Computed values

Zn3FeTi4O12 in R3 | r²SCAN (remark: the magnetic order is undecided) | net spin moment: 0.20 μB per atom
W2Se3S in P63/mmc | r2SCAN+rVV10 | net spin moment: 0.00 μB per atom
ordered CuIn1.5Al0.5 in P4/nmm | r²SCAN | net spin moment: 0.00 μB per atom
Cu6Ge2HI7 in P3m1 | HSE06+D3 | net spin moment: 0.00 μB per atom
niobium metal | r²SCAN | net spin moment: 0.00 μB per atom
Ni2(AsO4)Cl in I4_1/amd | r2SCAN+U | net spin moment: 0.00 μB per atom
CaMgPdSn in F-43m | r2SCAN+rVV10 | net spin moment: 0.00 μB per atom
InGaAl2Sb4 in I-4 | r2SCAN+rVV10 | net spin moment: 0.00 μB per atom
CuPdO2 in P4_2/mmc | r2SCAN+U | net spin moment: 0.00 μB per atom
SnGeSe3 in R3 | HSE06+D3 | net spin moment: 0.00 μB per atom
bct-boron nitride | r²SCAN | net spin moment: 0.00 μB per atom
YTiO3F in C2/m | r²SCAN | net spin moment: 0.00 μB per atom
Ca4ZrN3 in R-3m | r²SCAN | net spin moment: 0.00 μB per atom
SrLaNiO4 in I4mm | r²SCAN | net spin moment: 0.00 μB per atom
HfSnO3 in R3m | r2SCAN+rVV10 | net spin moment: 0.00 μB per atom
TiPdSn in P6_3mc | r²SCAN | net spin moment: 0.00 μB per atom
Ca3PdP2 in Pnma | r²SCAN | net spin moment: 0.00 μB per atom
Ir2ZnSn2 in P-4c2 | r²SCAN | net spin moment: 0.00 μB per atom
Nb2Co2InSb in P-4m2 | r2SCAN+rVV10 | net spin moment: 0.00 μB per atom
Sb4As2Te3 in P-3m1 | r2SCAN+rVV10 | net spin moment: 0.00 μB per atom
NaTl2Cl3 in Cmmm | r²SCAN | net spin moment: 0.00 μB per atom
Pm3S4 in I-42d | r2SCAN+rVV10 (remark: 4f moments left out) | net spin moment: 0.00 μB per atom
LaGdCuTiO6 in P2_1 | HSE06 | net spin moment: 0.00 μB per atom
Mg4HfN4 in P-3m1 | r²SCAN | net spin moment: 0.00 μB per atom
ordered In0.4Al0.6As in I-4m2 | r2SCANh | net spin moment: 0.00 μB per atom
ScSe2 in Pnnm | r²SCAN | net spin moment: 0.00 μB per atom
La2IrO6 in P2_1/c | r²SCAN | net spin moment: 0.00 μB per atom
V2O5 in I4/mmm | r2SCAN+rVV10 | net spin moment: 0.00 μB per atom
Dy3ScAlS7 in P6_3 | r2SCAN+rVV10 (remark: 4f moments left out) | net spin moment: 0.00 μB per atom
Ta10Co10AlGe9 in P-4 | r²SCAN | net spin moment: 0.00 μB per atom
Sc2WO6 in P42/mnm | r²SCAN | net spin moment: 0.00 μB per atom
HfRu3C in Pm-3m | r²SCAN | net spin moment: 0.00 μB per atom